Calculated properties

crystal	space group	theory	theoretical energy band gap [eV]
monoclinic Ni5Sn3	C2/c	r2SCAN	0.0
monoclinic ZnNi2O3(O2)	C2/m	HSE06	0.0
Cs2BaCdI6	Fm-3m	HSE06	3.4
monoclinic C8H14ClNO	P21	r2SCAN+rVV10	4.3